First-principles data

Crystal & Symmetry & Functional & Remark & Result \\
\hline
GaVF$_3$ & R3m, No. 160 & r2SCAN+U & - & maximum on-site magnetic moment 2.27 Bohr magnetons; μ$_{0M}$ 0.00 T; energy of the lowest non-ferromagnetic order relative to the ferromagnetic state -17 meV per magnetic atom \\
Fe$_7$TiO$_{12}$ & C2/m, No. 12 & r2SCAN+U & - & maximum on-site magnetic moment 3.94 Bohr magnetons; μ$_{0M}$ 0.76 T; energy of the lowest non-ferromagnetic order relative to the ferromagnetic state -165 meV per magnetic atom \\
(H$_3$O)CoCl$_3$ & P6$_3$, No. 173 & r²SCAN & - & maximum on-site magnetic moment 2.60 Bohr magnetons; μ$_{0M}$ 0.00 T \\
Zn3Mn2F12 & C2/m & r2SCAN+U+rVV10 & the magnetic order is undecided & maximum on-site magnetic moment 3.28 Bohr magnetons; μ$_{0M}$ 0.46 T; energy of the lowest non-ferromagnetic order relative to the ferromagnetic state 0.0 meV per magnetic atom \\